DFT results

Calculations on gaseous InBrI⁺ (singlet, cation of: bromoiodoindium) with ωB97X-D3(BJ) yield an In–Br separation of 2.335 Å, an In–I separation of 2.498 Å and a ∠Br–In–I of 180 deg.
Calculations on gaseous InBr3(PMe3) with PBE0-D3(BJ) yield an In-Br bond length (central atom to ligand) of 2.491 Å, an In-P bond length (central atom to ligand) of 2.586 Å, an IAO partial charge of the central In atom of 0.62 e and a q(In) of the central atom from Bader analysis of 1.38 e.